We ran DFT (r2SCAN) on the (101̄0) surface plane of Zr₅NiSb₃ (#193) (Sb termination above Zr) and found that its tensile surface stress averaged over directions is 2.1 N/m.

We ran DFT (r2SCAN) on the (101̄1) surface plane of iridium (Ir) (#194) (a half-occupied layer of Ir termination above Ir and Ir) and found that its tensile surface stress averaged over directions is 3.8 N/m.

We ran r²SCAN+rVV10 on the (01-12) surface of TlTmTe2 (R-3m) (ending in Te over TlTm) (remark: 4f levels left out) and found that its tensile surface stress averaged over directions is 0.3 N/m.

When the (100) surface plane of YAu₃Si₂ (#12) (Si termination above Au) is calculated with DFT (r2SCAN), the tensile surface stress averaged over directions is -0.4 N/m.

We ran DFT (r2SCAN) on the (0001) surface plane of TmMn₂ (#194) (a half-occupied layer of Mn termination above Tm) and found that its tensile surface stress averaged over directions is 1.2 N/m.

When the (101) surface of U2PtC2 (I4/mmm) (ending in U over C) is calculated with DFT (r2SCAN), the tensile surface stress averaged over directions is 0.5 N/m.

When the (010) surface plane of NbNiB (#63) (Ni termination above Nb) is calculated with DFT (r2SCAN), the tensile surface stress averaged over directions is 2.9 N/m.

We ran DFT (r2SCAN) on the (010) surface plane of orthorhombic lanthanum copper oxide (O termination above La) and found that its tensile surface stress averaged over directions is 1.8 N/m.

We ran DFT (r2SCAN) on the (111) surface of BiNbO4 (C2/c) (ending in O over O and BiO2) and found that its tensile surface stress averaged over directions is 0.4 N/m.

When the (110) surface plane of La₅NiGa₂ (#55) (a half-occupied layer of Ni termination above La) is calculated with DFT (r2SCAN), the tensile surface stress averaged over directions is 0.8 N/m.

When the (001) surface plane of CrAl₂ (#62) (Al termination above Cr) is calculated with DFT (r2SCAN), the tensile surface stress averaged over directions is 0.8 N/m.

We ran r²SCAN+rVV10 on the (111̄) surface plane of bismuth oxyselenide (Bi₂O₂Se) (#15) (Se termination above BiO) and found that its tensile surface stress averaged over directions is -0.2 N/m.

We ran DFT (r2SCAN) on the (001) surface of LaNiO2 (P4/mmm) (ending in half a plane of NiO2 over La) and found that its tensile surface stress averaged over directions is -0.2 N/m.

When the (010) surface plane of Bi₃AlO₆ (#36) (2 O termination above O) is calculated with DFT (r2SCAN), the tensile surface stress averaged over directions is -0.1 N/m.

We ran DFT (r2SCAN) on the (112̄1) surface plane of Ca₂LaCu₆ (#191) (3 Cu termination above Ca₂La) and found that its tensile surface stress averaged over directions is 0.2 N/m.

We ran r²SCAN+rVV10 on the (100) surface of CaIn3Bi4 (C2/m) (ending in half a plane of Bi over CaIn3) and found that its tensile surface stress averaged over directions is 0.9 N/m.

We ran DFT (r2SCAN) on the (001) surface plane of PuRuB₂ (#62) (Ru termination above Pu) and found that its tensile surface stress averaged over directions is 2.0 N/m.

We ran DFT (r2SCAN) on the (100) surface plane of YCuSe₂ (#12) (Cu termination above Se) and found that its tensile surface stress averaged over directions is -0.1 N/m.

When the (001) surface plane of SrZnTi₂O₆ (#15) (a half-occupied layer of O termination above a half-occupied layer of O, Ti, O, SrZn, O, Ti, 2 O, 2 O and Ti) is calculated with DFT (r2SCAN), the tensile surface stress averaged over directions is 0.7 N/m.

When the (100) surface of Bi5Ir2O12 (C2/m) (ending in 2 Bi over 2 O) is calculated with DFT (r2SCAN), the tensile surface stress averaged over directions is 0.3 N/m.

We ran DFT (r2SCAN) on the (011̄1) surface plane of dihafnium sulfide (Hf₂S) (#164) (Hf termination above S) and found that its tensile surface stress averaged over directions is 2.5 N/m.

When the (010) surface plane of Nb₇P₄ (#12) (Nb₇P₄ termination above Nb₇P₄) is calculated with DFT (r2SCAN), the tensile surface stress averaged over directions is 1.8 N/m.

When the (100) surface plane of SmAsS (#62) (S termination above Sm) is calculated with DFT (r2SCAN), the tensile surface stress averaged over directions is 2.5 N/m.

We ran DFT (r2SCAN) on the (100) surface plane of cubic Laves phase YIr₂ (a half-occupied layer of Ir termination above Y) and found that its tensile surface stress averaged over directions is 2.6 N/m.